DFT results

We ran HSE06 hybrid DFT on Si_Al (site 3 of 3) in Ca₂Pd₃Al₄Ge (P4̄m2, tetragonal) (5% Si) and found that its density of states within about 0.4 eV of the Fermi energy is 0.374 states/eV per atom.
When Va_Pd[0] (12-fold site) in MgPd₇Sb₂As₂ (C2/m, monoclinic) (48-atom cell) is calculated with r2SCAN meta-GGA, the density of states within about 0.4 eV of the Fermi energy is 0.430 states/eV per atom.
When I substituting for Te in Sn4Sb3Te (Cmmm) (1 in 4) is calculated with HSE06 hybrid DFT, the density of states within about 0.4 eV of the Fermi energy is 0.409 states/eV per atom.
We ran r2SCAN meta-GGA on Pt_Ta[0] in TaRuPtPd (Pmmm, orthorhombic) (32-atom cell) and found that its density of states within about 0.4 eV of the Fermi energy is 0.779 states/eV per atom.
We ran SG4 on Pd₇AlGe₂ (I4/mmm, tetragonal) and found that its density of states within about 0.4 eV of the Fermi energy is 0.306 states/eV per atom.
We ran r2SCAN meta-GGA on Ti_Ca (next to 6 Ge) in CaInGe (P6₃/mmc, hexagonal) (1 in 12) and found that its density of states within about 0.4 eV of the Fermi energy is 0.313 states/eV per atom.
When Bi_Mn in L21 MnCo₂Al (1 in 8) is calculated with r2SCAN meta-GGA, the density of states within about 0.4 eV of the Fermi energy is 0.674 states/eV per atom, the spin polarisation of the electronic states near the Fermi level is 18.43 %, the total spin magnetic moment of the cell is 31.74 μ_B and the maximum site-projected spin moment is 3.094 μ_B.
We ran r2SCAN meta-GGA on Cu_Ag in Y₅Rh₂Ag (Fmmm, orthorhombic) (1 in 4) and found that its density of states within about 0.4 eV of the Fermi energy is 0.845 states/eV per atom.